DFT results

RPBE predicts that diffusion of the pair of substitutional Ag and a vacancy on Al sites along the Σ3 (111)[1-10] symmetric tilt grain boundary in CsCl-type IrAl (remark: not checked against measurements) has a segregation energy from the same defect in bulk IrAl (negative if bound) of 0.92 eV.